First-principles data

formula, symmetry, system, functional, remark, surface energy [J/m2]
Co2PtSi6(001) surface, "Immm, no. 71", d_slab = 11.5 Å, DFT (r2SCAN), -, 1.95
rutile vanadium(IV) oxide(001) surface, -, d_slab = 7.0 Å, WC, doubtful: it includes the strain energy of another functional's geometry, 1.50
monoclinic AlGaO3(100) surface, -, d_slab = 17.7 Å, DFT-PBE, -, 0.64
rock-salt NaF, Fm-3m, "(001) surface, 13.9 Å film", revPBE+D3(BJ), -, 0.60
GaIn2P3(010) surface, "Imm2, no. 44", d_slab = 6.1 Å, MACE-MPA-0+D3(BJ) (machine-learned potential), -, 0.86
Heusler Ag2LiSn(110) surface, "Fm-3m, no. 225", d_slab = 6.9 Å, PET-OMat-S (machine-learned potential), -, 0.60
NiSi (nickel monosilicide), "Pmmn, no. 59", "(010) face, d_slab = 4.9 Å", SevenNet-l3i5 (machine-learned potential), doubtful, 1.65
orthorhombic NiGe, Pnma, "(010) surface, 5.2 Å film", DFT (r2SCAN), -, 1.56